First-principles data

Crystal  Space group  Functional  Remark  Result  lab value
orthorhombic perovskite FeTiO3  -  DFT-r2SCAN  not the ground state  crystal density 5.016 g cm⁻³; average nearest-neighbor distance 1.973 angstrom; cell parameter a 5.199 angstrom; b lattice parameter 7.457 angstrom; cell parameter along the c axis 5.183 angstrom; average nearest-neighbor distance at the 8-coordinate Fe site 2.345 angstrom  FeTiO3 (R-3): density = 4.72 g/cm³
RuFeP2  P21/m  DFT-r2SCAN  -  near-Fermi-level density of states (DOS, window half-width ≈ 0.2 eV) 0.310 states/eV per atom; spin polarization near E_F -17.67 %; largest local magnetic moment (spin contribution) 0.589 μ_B  -